Task: estimate the r2SCAN+rVV10 result for BaAg3 (space group No. 51).
Answer: net spin moment 0.00 Bohr magnetons per atom

Task: estimate the hybrid DFT (HSE06) result for Ni(BrO3)2 (space group P21/c) (temperature: 300) (remark: without scattering by spins).
Answer: κ_L along the highest-κ_L direction (BTE, HSE06, 300 K) 3.03 W/m·K, Tr(κ_L)/3 of the isotope-pure crystal at 300 K from the phonon Boltzmann equation with HSE06 2.28 W/m·K, 300 K lattice thermal conductivity (LTC) along a from the Peierls–Boltzmann equation using HSE06 3.00 W/m·K, κ_L along b at 300 K (BTE, HSE06) 1.67 W/m·K and BTE-predicted c-direction phonon thermal conductivity κ_ph at 300 K in HSE06 2.17 W/m·K

Q: What does Meep, on r2SCAN give for HfZrAu6 (space group Pmm2) (gap: HSE06, wavelength: 248, period: 100, width: 30, height: 150)?
A: The WGP extinction ratio at 248 nm is 35.1 dB and the optical transmission through the wire-grid polarizer (WGP) at 248 nm is 45 %.

Task: estimate the DFT (PBEsol) result for HfZn2Al (space group No. 123).
Answer: K_0 116 GPa

Task: estimate the ensemble Monte Carlo (on r2SCAN's valleys corrected by HSE06) result for 6H-gallium phosphide (bands: hse06, direction: fastest, kelvin: 300, field: 100, length: 50).
Answer: longitudinal electron mobility (∥ E, Monte Carlo) 380 cm²/Vs

Q: What does hybrid DFT (HSE06) give for CaAg2GeTe4 (space group No. 121)?
A: The net spin moment is 0.00 Bohr magnetons per atom.

Task: estimate the r2SCAN+rVV10 result for BaGe2Te5 (space group No. 121).
Answer: formation enthalpy -0.45 eV per atom

Q: What does DFT (r2SCAN) give for Li7Si2 (space group No. 164)?
A: The net spin moment is 0.00 Bohr magnetons per atom.